| compound | space group | theory | result |
|---|---|---|---|
| Bi(N3)3 | #2 | r²SCAN+rVV10 | nearest-neighbour N–N distance 1.14 Å; Bi–N nearest-neighbor distance 2.36 Å |
| BaY2S3 | #164 | DFT-r2SCAN | Y–S nearest-neighbor distance 2.78 Å; Ba–S nearest-neighbor distance 3.13 Å |
| TlSrLaCl6 | P-31c | r²SCAN+rVV10 | La–Cl nearest-neighbor distance 2.80 Å; Sr–Cl nearest-neighbor distance 2.89 Å; Tl–Cl nearest-neighbor distance 3.18 Å |
| MnTiTaO6 | #102 | r²SCAN+U | Ti–O nearest-neighbor distance 1.91 Å; Ta–O nearest-neighbor distance 1.95 Å; Mn–O nearest-neighbor distance 1.96 Å |
| CaScAl4 | #216 | DFT-r2SCAN | nearest-neighbour Al–Al distance 2.73 Å; Ca–Al nearest-neighbor distance 3.22 Å; Sc–Al nearest-neighbor distance 3.22 Å |
| Ba2AmRuO6 | #225 | DFT-r2SCAN | Ru–O nearest-neighbor distance 1.98 Å; Am–O nearest-neighbor distance 2.23 Å; Ba–O nearest-neighbor distance 2.98 Å |
| Sc5ZrIn4 | #123 | DFT-r2SCAN | Sc–In nearest-neighbor distance 3.12 Å; nearest-neighbour Zr–Zr distance 3.20 Å |
| SrZrTe4 | #63 | r²SCAN+rVV10 | nearest-neighbour Te–Te distance 2.85 Å; Zr–Te nearest-neighbor distance 2.86 Å; Sr–Te nearest-neighbor distance 3.31 Å |
| Ni3PtO | #221 | DFT-r2SCAN | Ni–O nearest-neighbor distance 1.92 Å; Ni–Pt nearest-neighbor distance 2.71 Å |
| C12H20AuN3Se | #2 | r²SCAN+rVV10 | H–C nearest-neighbor distance 1.07 Å; N–C nearest-neighbor distance 1.17 Å; C–Se nearest-neighbor distance 1.83 Å; Au–C nearest-neighbor distance 2.02 Å |
| YMnGa4 | #63 | DFT-r2SCAN | Mn–Ga nearest-neighbor distance 2.49 Å; nearest-neighbour Ga–Ga distance 2.57 Å; Y–Ga nearest-neighbor distance 2.96 Å |
| Tl3RuBr7 | #1 | r²SCAN+rVV10 | Ru–Br nearest-neighbor distance 2.42 Å; Tl–Br nearest-neighbor distance 3.19 Å |
| In2WO4 | P-3m1 | r²SCAN+U | W–O nearest-neighbor distance 1.78 Å; In–O nearest-neighbor distance 2.22 Å |
| LaNi2SbN | #63 | DFT-r2SCAN | Ni–N nearest-neighbor distance 1.89 Å; Ni–Sb nearest-neighbor distance 2.55 Å; La–N nearest-neighbor distance 2.63 Å |
| Sr4PtCu3 | #25 | DFT-r2SCAN | nearest-neighbour Cu–Cu distance 2.48 Å; Pt–Cu nearest-neighbor distance 2.59 Å; Sr–Cu nearest-neighbor distance 3.11 Å; Sr–Pt nearest-neighbor distance 3.14 Å |
| RuPdGa2 | #225 | DFT-r2SCAN | Pd–Ga nearest-neighbor distance 2.62 Å; Ru–Ga nearest-neighbor distance 2.62 Å |